Calculated properties

monoclinic In2Ga2As2BiSb (space group Pm) by r2SCAN+D3(BJ)-ATM => InGaAsBi–InGaAsSb mixing energy (R3m endmembers as reference) 1.950 meV per atom